Crystal; Theory; Remark; Energy of the doublet relative to the quartet [kJ/mol]
gaseous RhCl3F3; PW6B95-D3(BJ)//ωB97X-D3(BJ); "the doublet is spin-contaminated, so the true gap may be twice this; a ground state's spin is unsure; a species has a lower, rearranged form"; -0.1
gaseous Rh(CH3C(O)O)F5; PBE0-D3(BJ)//ωB97X-D3(BJ); the doublet is spin-contaminated, so the true gap may be twice this; 11.5
gaseous Rh(CH3O)3F3; PW6B95-D3(BJ)//ωB97X-D3(BJ); the doublet is spin-contaminated, so the true gap may be twice this; 8.6